Computed values

1. ring-closed C(C(CH₂)(CH₃))CHCHC(CH₃)CHCH adsorbed on ruthenium (101̄1): optB88-vdW//rev-vdW-DF2 (remark: the same calculation in rev-vdW-DF2 missed its lab check on binding energies) harmonic free energy of adsorption at 10 Pa (200 °C) -2.40 eV, harmonic free energy of adsorption at 10 Pa (300 °C) -2.07 eV, harmonic free energy of adsorption at 10 Pa (400 °C) -1.74 eV
2. NO on Mo(110): RPBE//rev-vdW-DF2 (remark: the same calculation in rev-vdW-DF2 missed its lab check on binding energies) harmonic free energy of adsorption at 10 Pa (200 °C) -1.74 eV, harmonic free energy of adsorption at 10 Pa (300 °C) -1.48 eV, harmonic free energy of adsorption at 10 Pa (400 °C) -1.23 eV
3. Ir(MeCp)(chd) adsorbed on Ir(211), chd: 1,3-cyclohexadiene: optB88-vdW//rev-vdW-DF2 (remark: the same calculation in rev-vdW-DF2 missed its lab check on binding energies; some starts fell apart, so it may be short-lived) harmonic free energy of adsorption at 10 Pa (200 °C) -3.31 eV, harmonic free energy of adsorption at 10 Pa (300 °C) -2.99 eV, harmonic free energy of adsorption at 10 Pa (400 °C) -2.67 eV
4. CH₃CH₂CHCH₂ on Rh(111): rev-vdW-DF2 (remark: this method missed its lab check on binding energies) harmonic free energy of adsorption at 10 Pa (200 °C) -0.11 eV, harmonic free energy of adsorption at 10 Pa (300 °C) 0.16 eV, harmonic free energy of adsorption at 10 Pa (400 °C) 0.43 eV
5. Si-terminated MoSi₂(101̄1) slab (hexagonal bulk structure) with MoOCl₄ adsorbed: RPBE//rev-vdW-DF2 (remark: the same calculation in rev-vdW-DF2 missed its lab check on binding energies) harmonic free energy of adsorption at 10 Pa (200 °C) 0.06 eV, harmonic free energy of adsorption at 10 Pa (300 °C) 0.35 eV, harmonic free energy of adsorption at 10 Pa (400 °C) 0.63 eV
6. SiH₃I adsorbate on the Si termination of HfSi(210) (axis convention b < c < a): RPBE//rev-vdW-DF2 (remark: the same calculation in rev-vdW-DF2 missed its lab check on binding energies; some starts fell apart, so it may be short-lived) harmonic free energy of adsorption at 10 Pa (200 °C) 0.28 eV, harmonic free energy of adsorption at 10 Pa (300 °C) 0.53 eV, harmonic free energy of adsorption at 10 Pa (400 °C) 0.79 eV
7. atomic Cl adsorbed on Si/Ti-terminated C54-TiSi2(131) (axes a < b < c): optB88-vdW//rev-vdW-DF2 (remark: the same calculation in rev-vdW-DF2 missed its lab check on binding energies) harmonic free energy of adsorption at 10 Pa (200 °C) -3.35 eV, harmonic free energy of adsorption at 10 Pa (300 °C) -3.15 eV, harmonic free energy of adsorption at 10 Pa (400 °C) -2.95 eV
8. CH₃CCH adsorbate on Si-terminated RhSi(011) with the MnP structure (lattice axes b < a < c): rev-vdW-DF2 (remark: this method missed its lab check on binding energies) harmonic free energy of adsorption at 10 Pa (200 °C) -0.72 eV, harmonic free energy of adsorption at 10 Pa (300 °C) -0.45 eV, harmonic free energy of adsorption at 10 Pa (400 °C) -0.17 eV